{"formula": "cubic In2O3", "case": "molybdenum–aluminum complex (MoIn–AlIn), charge +1, spin 1, on the In site with 6 O at a mean 2.18 Å and the In site with 6 O at a mean 2.19 Å, about C1 symmetry, nucleus: In with 6 O at 2.13 to 2.26 Å, 3.39 Å from the atom with the most spin", "xc": "DFT-HSE06", "e²Qq/h of ¹¹⁵In [MHz]": 134, "η": 0.76, "net unpaired spin inside the atomic Voronoi polyhedron [electrons]": 0.009, "integrated s spin density inside the atomic PAW sphere [electrons]": 0.008, "PAW-sphere p spin population of the atom [electrons]": 0.003}